Simulation summary

LaPd<sub>4</sub>Ga<sub>2</sub> in P4<sub>2</sub>/mnm / r²SCAN / electric field gradient (EFG) V<sub>zz</sub> at lanthanum nuclei: 2.27 ×10²¹ V/m² / asymmetry parameter of the electric field gradient at La: 0.62 / modulus of the lanthanum nuclear quadrupole coupling e²Qq/h: 11.3 MHz / frequency of the uppermost La NQR line: 2.32 MHz / electric field gradient (EFG) V<sub>zz</sub> at palladium nuclei: -4.32 ×10²¹ V/m² / asymmetry parameter of the electric field gradient at Pd: 0.23